DFT results

compound; space group; theory; remark; energy of mixing ΔE_mix (reference states: Sc4InN5 and Ga4InN5, both in space group Immm) [meV atom⁻¹]
Sc2Ga2InN5; Immm; SevenNet-0 (machine-learned potential); doubtful: the cell and its end members may not have kept one structure; 26.62